a shorted capacitor of wurtzite Al0.75Sc0.25N (0001) between W(110) electrodes, 8 cation planes thick, ordered alloy with zigzag chains of the rarer cation, bcc W strained to fit the film, abrupt single-domain model | PBEsol on r²SCAN+rVV10 geometries (remark: the same calculation in r2SCAN+rVV10 missed its lab check; the electrode is strained by up to 6.7%; includes any change in the interface's bonding) | change in the electron barrier on polarization switching (pointing away from the electrode minus toward it): -0.83 eV
gaseous TaCl4(OH), name: tetrachloro(hydroxo)tantalum | ωB97M-V without VV10//ωB97X-D3(BJ) | dipole moment: 1.58 D
reaction CHCHCHCHCCC* + O* → CCHCHCHCCC* + OH* on the Mo(110) surface | RPBE//rev-vdW-DF2 (remark: not checked against measurements) | reaction energy (each species adsorbed separately): 0.67 eV
La-doped ferroelectric orthorhombic ZrO2 (Pca2_1) with 12.5% of the cations substituted, the dopants clustered on neighboring sites and charge-compensating vacancies on 3.12% of the O sites, stress-free, Zr28La4O62 cell, single domain, axis 1 the long one and 3 along the polarization as counted from fluorite | r²SCAN+rVV10 (remark: not checked against measurements; the polar phase is strongly distorted) | elastic constant C44: 64 GPa | elastic constant C55: 32 GPa | elastic constant C66: 84 GPa
thermal IrSi ALD on IrSi(011) (Si termination, b < a < c) with IrCl(CO)3 precursor followed by SiH3Cl co-reactant, doses: 10 Pa for 2 s then 100 Pa for 10 s, with 5 s purges | a mean-field microkinetic model on optB88-vdW//rev-vdW-DF2 (worse than guessing on published processes) (remark: this model missed its lab check; growth from the precursor alone may be false; the model has no sink for the precursor's carbon, so any that stays limits growth; some by-products' volatility is assumed; a dose's limit may be the assumed depth at some temperatures) | lowest temperature of the ALD window (scanned from 50 to 400 °C): 175 °C
atomic H adsorbate on the CoSi (100) facet terminated by both Co and Si, the most weakly bound atom of an adsorbed layer of 10.3 H atoms/nm² (8 per cell), with the others left on the surface, most stable site | rev-vdW-DF2 (remark: metastable, as a structure with two adatoms bonded lies lower) | height of H above the clean surface's top atoms: 1.32 Å | distance from H to the nearest Co: 1.49 Å | distance from H to the nearest H: 1.89 Å | distance from H to the nearest other H of the layer: 1.89 Å | Bader charge of H: -0.12 e
bare Ru(0001), ordered monolayer of the amine C12H27N (R-NH2 → RNH2*, R = dodecyl), 3.97 molecules per nm², 1 per cell | BEEF-vdW on rev-vdW-DF2 geometries (remark: this kind of calculation missed its lab check; such changes were mostly too negative) | change in work function on coating: -2.60 eV
ZrN (Fm-3m), free-standing 0.49 nm thick (110) film, 3 atomic layers | r²SCAN (remark: magnetic here, unlike the bulk, perhaps spuriously) | relaxed interlayer spacing (layers 1 and 2 from the top): 1.534 Å | relaxed interlayer spacing (layers 2 and 3 from the top): 1.534 Å